Simulation summary

SnIn$_{5}$As$_{3}$Te (space group P1)
functional: r2SCAN+rVV10
formation enthalpy: -0.3 eV per atom

bismuth oxysulphide (space group I4/mmm)
functional: r2SCAN+rVV10
formation enthalpy: -1.1 eV per atom

SnIn$_{4}$O$_{8}$ (space group C2/m)
functional: HSE06
formation enthalpy: -1.6 eV per atom

ZnCu$_{2}$GeSe$_{2}$S$_{2}$ (space group Pmn2$_{1}$)
functional: r2SCAN+rVV10
formation enthalpy: -0.5 eV per atom